According to SCAN+rVV10, germanium replacing indium (site 2 of 3) in In5AlP6 [Pmm2] (sublattice concentration 1/10) (remark: doubtful: it includes the strain energy of another functional's geometry) has a substitution energy of 1.5 eV. According to HISS, the (11-20) Na2TaVSe4 surface [P-6m2] (3.5 Å thin film) has a largest spin moment on one atom of 1.965 μB. At the rev-vdW-DF2 level, Lu substituting for Sc in Sc2NiAl8 [P4/mmm] (1 in 8) (remark: doubtful: it includes the strain energy of another functional's geometry) shows a substitution energy of 0.2 eV. At the GGA-PBEsol level, Hf2Nb2Zn [I4/mmm] shows a formation energy of -0.1 eV/atom. At the PET-OMAD-S (machine-learned potential) level, Y3RuGa3Ge2 [P-62m] shows a shear modulus (Hill average) of 59.24 GPa, a Young's modulus (Hill average) of 145.7 GPa, an elastic constant C11 of 144.3 GPa, an elastic constant C12 of 43.80 GPa, an elastic constant C13 of 67.12 GPa and an elastic constant C33 of 173.5 GPa. At the HSE level, silver replacing vanadium (6-fold site) in V3B2 [P4/mbm] (sublattice concentration 1/18) shows a substitution energy of 5.4 eV. According to r2SCAN+D3(BJ), an isolated sheet of AgSCO3F3 [R-3] (1-layer-thick film) has an electron affinity of 3.7 eV. According to r²SCAN, a neutral platinum vacancy in BaPtIn5 [P4/mmm] (supercell size: 28 atoms, reference: pure elements) has a formation energy of 2.6 eV.